DFT-r2SCAN run on CdTe (cadmium telluride), H interstitial (H_i), charge -1, atom: Te with 4 Cd at 2.80 to 3.33 Å, 5.3 Å from the defect finished: Te Bader charge q (ground state) = -0.58 e, change in Te Bader charge relative to the perfect crystal = 0.02 e